compound  space group  case  method  calculated band gap [eV]
(100)-oriented W<sub>4</sub>Nb<sub>5</sub> surface  #139  t<sub>film</sub> = 9.7 Å  PBEsol  0.00
AgYCa<sub>2</sub>Se<sub>4</sub>  #10  -  vdW-DF  1.04
(010)-oriented Ni<sub>2</sub>CaP<sub>4</sub> surface  #70  t<sub>film</sub> = 4.6 Å  HISS  0.00
HgCdMg<sub>2</sub>Te<sub>2</sub>Se<sub>2</sub>  #1  -  PBEsol  0.97
RaAs<sub>2</sub>O<sub>6</sub>  #162  -  BEEF-vdW  3.60
FeNb<sub>2</sub>  #139  -  vdW-DF-C09  0.00
Bi<sub>2</sub>Sr<sub>5</sub>O<sub>2</sub>  #123  -  HSE06  1.20
RhHfSi  -  film with its surfaces parallel to the (100) planes, thickness ≈ 13 Å, Ti substituted for the outermost Hf  r²SCAN  0.00